When La₂GaSe (space group R-3m) is calculated with DFT (LDA), the density of states within about 0.2 eV of the Fermi energy is 0.611 states/eV per atom. We ran GFN1-xTB (tight binding) on Ga₃BP₄ (space group R3m) (remark: without LO-TO splitting) and found that its highest-frequency Γ mode without LO–TO splitting is 647 cm-1.